Simulation summary

Formula & Space group & Functional & Result \\
\hline
CrGa2Te4 & P-3m1 & r2SCAN & density of states within about 0.2 eV of the Fermi level 0.337 states/eV per atom; spin polarisation near the Fermi level 58.15 %; largest spin moment on one atom 3.736 μB \\
SnWSe$_{2}$Te$_{2}$ & P3m1 & r2SCAN+rVV10 & lowest optical phonon at the zone centre (negative if imaginary) 12.33 cm⁻¹ \\